First-principles data

## SiOCH model surface of methylated a-SiO₂ (2.8 Si-CH₃/nm², 1.4 OH/nm²), reaction O-H* + SiCl4 → O-SiCl3* + HCl, surface cell area 1.45 nm²
ωB97M-V//r2SCAN+rVV10 with a CCSD(T) cluster correction results
remark: r2SCAN+rVV10 missed its lab check on barriers; one patch of a glass that a learned potential made; the slab may have a lower form
energy of the transition state with respect to the separated reactants: 0.65 eV

## W(110) (clean surface), reaction MoCl5 → MoCl4* + Cl* at a full inhibitor layer of trimethylamine (bound by NMe3 → C3H8N* + ½ H2; 3.4 per nm²), less one molecule per cell,, surface cell area 1.48 nm²
rev-vdW-DF2//r2SCAN+rVV10 results
remark: not checked against measurements; an unconfirmed saddle
energy of the transition state with respect to the separated reactants: -4.16 eV
ΔE‡ (from the adsorbed state): -0.09 eV
shift of the transition-state energy by the inhibitor, inhibited less uninhibited surface, each at its best site: 1.98 eV